DFT results

Within HSE06, the N_O–Cl_O complex in m-zirconia (charge +3, spin 1/2, on the O site with 3 Zr at a mean 2.09 Å and the O site with 3 Zr at a mean 2.09 Å, about C1 symmetry, nucleus: Zr with 7 O at 2.03 to 2.28 Å, 3.1 Å from the atom with the most spin) (remark: the isotropic part is numerically unsure by about 3 MHz; the isotropic part lacks core polarization) is found to have an a_iso(⁹¹Zr) of -19.3 MHz.

Within PBEsol on HSE06 geometries, the Y_Zr–C_O complex in ordered Hf₀.₅Zr₀.₅O₂ in No. 7 (polar orthorhombic phase, Hf and Zr in alternate (001) planes, charge 0, spin 1/2, on the O site with 2 Hf and 1 Zr at a mean 2.11 Å, about C1 symmetry, nucleus: Zr with 7 O at 2.00 to 2.27 Å and 1 C at 2.73 Å, 2.73 Å from the atom with the most spin) (remark: this charge is never the stable one; the isotropic part is numerically unsure by about 3 MHz; the isotropic part lacks core polarization) is found to have an a_iso(⁹¹Zr) of 3.54 MHz.